Simulation summary

## GeO (I4/m)
HSE06 results
computed direct gap E_g^dir: 2.52 eV
computed band-gap energy (incl. SOC): 2.23 eV

## C8H9NO6 (Pc)
r2SCAN+rVV10 shifted to the HSE06 gap results
optical absorption edge at 1 μm⁻¹ (direct transitions only): 5.37 eV
computed absorption onset relative to the band gap: 0.27 eV
optical absorption edge at 10 μm⁻¹ (direct transitions only): 5.56 eV
589 nm absorption coefficient due to k-conserving transitions: 0.00 per μm
ideal solar cell efficiency η (thickness L = 0.5 μm, direct absorption): 0.0 %

## ZnAl (P4/nmm)
r²SCAN results
resistivity–mean free path product along the worst axis: 9.39 ×10⁻¹⁶ Ω m²

## Ca₂CrNi₃P₄ (P4̄m2)
r²SCAN results
average Bader volume per Ca atom: 12.2 Å3
average Bader volume per Cr atom: 11.8 Å3
average Bader volume per Ni atom: 12.7 Å3
average Bader volume per P atom: 18.5 Å3

## La₃Ag₄Ga₂ (C2/m)
r²SCAN results
reflectivity (450 nm): 46 %
reflectivity (550 nm): 58 %
reflectivity (633 nm): 61 %
reflectivity (650 nm): 62 %

## TiNbAl (Pnma)
r²SCAN results
small-sphere absorption in water over the 400–700 nm range: 11 μm²/μm³
small-sphere absorption in water over the 700–1350 nm range: 4.0 μm²/μm³

## CaRuPd₂Ga₄ (R3̄m)
r²SCAN results
ε′(633 nm): 0.58
absorptive part ε_2 of the complex permittivity for 633 nm light: 18

## Y₄Cu₆MnS₁₀ (P1̄)
r²SCAN results
NN Cu–S separation: 2.25 angstrom
NN Mn–S separation: 2.53 angstrom
NN Y–S separation: 2.75 angstrom

## LaUO₄ (R3̄m)
HSE06 results
computed electronic band gap: 2.83 eV

## C₁₅H₁₈O₄ (P2₁)
r2SCAN+rVV10 results
average Bader volume per C atom: 9.0 Å3
average Bader volume per H atom: 6.5 Å3
average Bader volume per O atom: 16.4 Å3

## Ge₂SbO₆ (C2/c)
r²SCAN results
intraband plasma frequency: 1.31 eV
RMS Fermi velocity: 3.29 ×10⁵ m/s
ρλ: 95.3 ×10⁻¹⁶ Ω m²
lowest plasma frequency ω_p: 0.95 eV
maximum plasma frequency: 1.72 eV
resistivity–mean free path product along the best axis: 57.9 ×10⁻¹⁶ Ω m²

## BaCu₄Sb₂ (R3̄m)
HSE06 results
computed band-gap energy (incl. SOC): 0.00 eV

## PdCu₆Zn₂ (C2/m)
r²SCAN results
imaginary part of the dielectric constant due to interband transitions at 3 eV: 6.7
imaginary part of the dielectric constant due to interband transitions at 5 eV: 6.7

## Y₂Ti₃Sn₄ (Pnma)
r²SCAN results
NN Ti–Sn separation: 2.77 angstrom
NN Y–Sn separation: 3.01 angstrom

## Se₂S (P2₁)
r2SCAN+rVV10 results
shear elastic modulus: 9.6 GPa
tensile modulus: 24.2 GPa
Poisson's ratio: 0.26
theoretical density: 3.93 g/cm3
bulk modulus (K): 12.9 GPa
A_U: 3.2

## Y4CoAt5 (C2/m)
HSE06 results
computed electronic band gap: 0.30 eV